Q: What does PET-OMAD-S (machine-learned potential) give for LaZnGe (P6_3/mmc, no. 194)?
A: The elastic constant C44 is 48.77 GPa, the Poisson's ratio (Hill average) is 0.235, the longitudinal speed of sound in a polycrystal is 4.434 km/s, the transverse speed of sound in a polycrystal is 2.610 km/s and the elastic Debye temperature is 305.6 K.

Q: What does DFT-PBEsol give for ordered Mg0.5Hg0.5S0.25Se0.75 (R3m, no. 160)?
A: The elastic constant C44 is 12.96 GPa, the Poisson's ratio (Hill average) is 0.368, the longitudinal speed of sound in a polycrystal is 3.550 km/s, the transverse speed of sound in a polycrystal is 1.623 km/s and the elastic Debye temperature is 182.5 K.

Task: estimate the DFT (r2SCAN) result for ZnIrF6 (P-31c, no. 163).
Answer: elastic constant C44 31.74 GPa, largest spin moment on one atom 0.602 μB, Poisson's ratio (Hill average) 0.303, longitudinal speed of sound in a polycrystal 3.512 km/s, transverse speed of sound in a polycrystal 1.867 km/s and elastic Debye temperature 269.4 K

Q: What does PET-OMat-S (machine-learned potential) give for Mn5MoSi2 (P-4m2, no. 115)?
A: The elastic constant C44 is 114.8 GPa, the Poisson's ratio (Hill average) is 0.271, the longitudinal speed of sound in a polycrystal is 6.902 km/s, the transverse speed of sound in a polycrystal is 3.870 km/s and the elastic Debye temperature is 565.3 K.

Q: What does DFT-PBEsol give for MoRu2Zn (Fm-3m, no. 225)?
A: The elastic constant C44 is 119.3 GPa, the Poisson's ratio (Hill average) is 0.333, the longitudinal speed of sound in a polycrystal is 6.084 km/s, the transverse speed of sound in a polycrystal is 3.044 km/s and the elastic Debye temperature is 423.9 K.

Task: estimate the PET-MAD-S 1.6 (machine-learned potential) result for LaInS2 (R-3m).
Answer: elastic constant C44 16.94 GPa, Poisson's ratio (Hill average) 0.322, longitudinal speed of sound in a polycrystal 3.962 km/s, transverse speed of sound in a polycrystal 2.031 km/s and elastic Debye temperature 220.2 K

Task: estimate the PET-OMat-S (machine-learned potential) result for TaCo2Al5 (I4/mmm, no. 139).
Answer: elastic constant C44 101.7 GPa, Poisson's ratio (Hill average) 0.228, longitudinal speed of sound in a polycrystal 6.392 km/s, transverse speed of sound in a polycrystal 3.793 km/s and elastic Debye temperature 520.4 K

Q: What does PET-MAD-S 1.6+D3(BJ) (machine-learned potential) give for In2S2Se (R-3m)?
A: The elastic constant C44 is 12.87 GPa and the Poisson's ratio (Hill average) is 0.279.

Task: estimate the SevenNet-l3i5 (machine-learned potential) result for Pb2CdSnTe4 (R-3m).
Answer: elastic constant C44 19.95 GPa, Poisson's ratio (Hill average) 0.322, longitudinal speed of sound in a polycrystal 2.920 km/s, transverse speed of sound in a polycrystal 1.496 km/s and elastic Debye temperature 155.5 K

Q: What does PET-OMat-S (machine-learned potential) give for Pt6PbAl (P4/mmm, no. 123)?
A: The elastic constant C44 is 61.14 GPa, the Poisson's ratio (Hill average) is 0.371, the longitudinal speed of sound in a polycrystal is 3.759 km/s, the transverse speed of sound in a polycrystal is 1.700 km/s and the elastic Debye temperature is 224.9 K.

Task: estimate the SevenNet-l3i5 (machine-learned potential) result for KZnN3O6 (R3, no. 146).
Answer: elastic constant C44 10.02 GPa, Poisson's ratio (Hill average) 0.304, longitudinal speed of sound in a polycrystal 3.770 km/s, transverse speed of sound in a polycrystal 2.001 km/s and elastic Debye temperature 282.3 K

Task: estimate the PET-OMat-S (machine-learned potential) result for LaCuSTe (R-3m, no. 166).
Answer: elastic constant C44 7.24 GPa, Poisson's ratio (Hill average) 0.397, longitudinal speed of sound in a polycrystal 3.562 km/s, transverse speed of sound in a polycrystal 1.472 km/s and elastic Debye temperature 167.3 K